DFT results

Formula  Space group  System  Method  Remark  Result
Cu2NiAsS4  I-42m  (100) surface, 5.2 Å film  HSE06 hybrid DFT  -  density of states within about 0.2 eV of the Fermi level 0.167 states/eV per atom
TiTaCu2Ge4  P4mm  neutral antisite tantalum on the copper sublattice (TaCu), 32-atom cell, from the pure elements  HSE06 hybrid DFT  doubtful: it includes the strain energy of another functional's geometry  defect formation energy 1.4 eV